DFT results

reaction Ir(EtCp)(CO)2* → Ir(EtCp)(CO)* + CO* on Ir(111) precovered with 1.9 (EtCp) per nm², supercell area of 1.61 nm²; rev-vdW-DF2; length of the breaking Ir-C bond in the transition state: 3.37 Å; abs(ν$_{imag}$) at the TS, rigid slab: 135 cm⁻¹; net Bader charge on the adsorbate in the activated complex: -0.66 e; ZPVE correction to the forward barrier height: -0.02 eV